Within GLLB-SC, Ge₂SeTe (Cm, #8) (+2% (010) biaxial strain) is found to have an electron band mass of 0.28 m_e.
Within PBEsol+D3, Cd₂SSe (P4/mmm, #123) (-0.8% strain applied along the [001] axis) is found to have a ΔE vs. the undeformed cell of 0.550 meV per atom and a uniaxial stress σ (positive in tension) of -1.098 GPa.